DFT results

[DD-RSH-CAM] monoclinic arsenic(III) selenide in #12, Sr replacing As, Wyckoff letter i, multiplicity 4, bonded to 3 Se, mean bond length 2.47 Å: Sr–Se nearest-neighbour bond length for charge -1 = 3.02 angstrom, Sr off-site displacement, q = -1 = 0.73 angstrom